With r2SCAN meta-GGA, we obtain for Pa3Ni2S2 (space group R-3m) a magnetic moment of 0.00 μB/atom.